Calculated properties

α-cristobalite SiO2(101) surface with 4.9 single silanol groups per nm², band of the O-C stretch of CH3 bonded to O (mixed with the Hf-O stretch of O bonded to C and Hf; the higher in wavenumber of 2 such; one mode per cell) at the reacting site after the step O-Hf(OMe)3* + H2S → O-Hf(OMe)2(SH)* + MeOH (earlier: Hf(OMe)4 monomer binds at O-H and loses OMe as MeOH), 1.6 nm² supercell / rev-vdW-DF2 (remark: not checked against measurements; the product may have lower forms) / infrared intensity per cell for polarization perpendicular to the surface: 70 km/mol
pristine Ru(0001) slab, band of the skeletal bend at N bonded to two C and two Ru (mixed with the rock of CH3 bonded to N; symmetric Ru-N stretch of N bonded to two C and two Ru; the highest in wavenumber of 3 such; one mode per cell) at the reacting site before the step NMe2* → NMe* + CH3* (earlier: NMe2 is adsorbed alone), 1.0 nm² supercell / r2SCAN+rVV10 (remark: not checked against measurements) / infrared intensity per cell for polarization perpendicular to the surface: 0.1 km/mol
amorphous InGaZnO4 surface with 6.9 OH groups per nm², band of the bend of OH bonded to Ga and In (mixed with the bend of OH bonded to two Zn; the 3rd highest in wavenumber of 4 such; one mode per cell) at the reacting site after the step O-H* + WF6 → O-WF5* + HF, 1.2 nm² supercell / rev-vdW-DF2 (remark: not checked against measurements; one small patch, and a learned potential made the glass; the product may have lower forms) / infrared intensity per cell for polarization perpendicular to the surface: 5.9 km/mol
OH-terminated α-Al2O3(0001) with 15.3 bridging OH nm⁻², band of the rock of CH2 bonded to C and Ru (mixed with the twist of CH2 bonded to C and Ru; the 2nd highest in wavenumber of 3 such; one mode per cell) at the reacting site after the step Ru(dmbd)(CO)3 → Ru(dmbd)(CO)2* + CO (dmbd = 2,3-dimethylbutadiene), 1.4 nm² supercell / r2SCAN+rVV10 (remark: not checked against measurements; the product may have lower forms) / infrared intensity per cell for polarization perpendicular to the surface: 0.0 km/mol
Ge(100)-(2×1), with one SH and one H on each dimer, and every SH on the same side of the row, band of the rock of CH3 bonded to Si (mixed with the antisymmetric Si-C stretch of CH3 bonded to Si; the 3rd highest in wavenumber of 3 such; 3 modes per cell) at the reacting site after the step S-H* + SiMe3(NMe2) → S-SiMe3* + HNMe2, 1.3 nm² cell / DFT-PBEsol (remark: not checked against measurements; the product may have lower forms; rough, from few k-points) / infrared intensity per cell, sum of the two in-plane polarizations: 2.8 km/mol
saturated AlN(10-10) with one Al–OH bond per topmost Al and one N–H bond per topmost N, band of the bend of NH bonded to three Al (the lower in wavenumber of 2 such; one mode per cell) at the reacting site after the step O-H* + HfCl4 → O-HfCl3* + HCl, 0.9 nm² supercell / DFT-PBEsol (remark: not checked against measurements; the product may have lower forms) / infrared intensity per cell for polarization perpendicular to the surface: 23 km/mol
hydroxylated monoclinic HfO2(-111) slab carrying 2.3 bridging and 2.3 terminal OH groups per square nanometer, band of the Hf-O stretch of OH bonded to two Hf (mixed with the bend of OH bonded to two Hf; one mode per cell) at the reacting site after the step O-H* + O-Hf(OH)3* → (O)2Hf(OH)2* + H2O (earlier: HfCl4 binds at O-H and loses Cl as HCl, then H2O replaces the grafted group's Cl with OH, releasing HCl (three times)), 1.3 nm² supercell / DFT-PBEsol (remark: not checked against measurements; the product may have lower forms) / infrared intensity per cell for polarization perpendicular to the surface: 8.6 km/mol
bare Mo(110), band of the rock of CH3 bonded to N (the 3rd highest in wavenumber of 4 such; one mode per cell) at the reacting site before the step NMe2* → NMe* + CH3* (earlier: NMe2 is adsorbed alone), 1.1 nm² cell / DFT-PBEsol (remark: not checked against measurements) / infrared intensity per cell for polarization perpendicular to the surface: 0.0 km/mol
otherwise H-covered Si(001)-2×1, with its top layer of Ge, band of the twist of SiH2 bonded to two Ge (one mode per cell) at the reacting site before the step SiH2* → Si* + H2(g) (bridging the two atoms of one dimer (Ge and Ge)), 2.4 nm² cell / r2SCAN+rVV10 (remark: not checked against measurements) / infrared intensity per cell for polarization perpendicular to the surface: 0.0 km/mol
β-Si3N4(0001) with 6.0 NH2 and 6.0 NH per nm², band of the N-H stretch of hydrogen-bonded NH2 bonded to Si (the lower in wavenumber of 2 such; one mode per cell) at the reacting site before the step N-H* + N-Hf(NH2)3* → (N)2Hf(NH2)2* + NH3 (earlier: HfCl4 binds at N-H and loses Cl as HCl, then NH3 replaces the grafted group's Cl with NH2, releasing HCl (three times)), 1.5 nm² cell / r2SCAN+rVV10 (remark: not checked against measurements) / infrared intensity per cell for polarization perpendicular to the surface: 100 km/mol
4H-SiC(11-20) slab with H atoms on the remaining surface sites, band of the Si-H stretch of SiH bonded to three C (the lower in wavenumber of 2 such; one mode per cell) beside the reacting site before the step SiH4(g) → SiH3* + H* (at two bonded surface atoms (bare Si and bare C)), 1.1 nm² supercell / rev-vdW-DF2 (remark: not checked against measurements) / infrared intensity per cell for polarization perpendicular to the surface: 26 km/mol
hydroxylated (111) surface of bixbyite Y2O3 with a bridging OH density of 3.1 nm⁻², band of the antisymmetric C-H stretch of CH3 bonded to Si (6 modes per cell) at the reacting site after the step O-H* + SiMe3(NMe2) → O-SiMe3* + HNMe2, 1.9 nm² supercell / DFT-PBEsol (remark: not checked against measurements; the product may have lower forms; rough, from few k-points) / infrared intensity per cell, sum of the two in-plane polarizations: 48 km/mol
Si0.5Ge0.5(100), with OH on each dimer's Si and H on its Ge, on alternate sides of the row, band of the Si-O stretch of O bonded to Hf and Si (mixed with the Hf-O stretch of O bonded to Hf and Si; one mode per cell) at the reacting site after the step O-H* + HfCl4 → O-HfCl3* + HCl, 1.2 nm² cell / DFT-PBEsol (remark: not checked against measurements; one random arrangement of the alloy; the product may have lower forms) / infrared intensity per cell for polarization perpendicular to the surface: 270 km/mol
pristine Ir(111) slab, band of the rock of CH3 bonded to Si (the highest in wavenumber of 3 such; 3 modes per cell) at the reacting site before the step Cl* + SiMe3* → SiMe3Cl (earlier: SiMe3Cl dissociates at its bond to Cl), 1.0 nm² supercell / DFT-PBEsol (remark: not checked against measurements) / infrared intensity per cell for polarization perpendicular to the surface: 59 km/mol